Formula, Case, Method, Remark, "Dopant or impurity segregation energy, bulk Rh substitutional site as zero (negative if trapped) [eV]"
Co at the Σ5 symmetric tilt grain boundary on the (310) plane with [001] tilt axis in fcc Rh, "substituting for Rh 1.8 Å from the boundary plane, one solute atom per 0.91 nm²", r2SCAN meta-GGA, this method missed its lab check, -0.13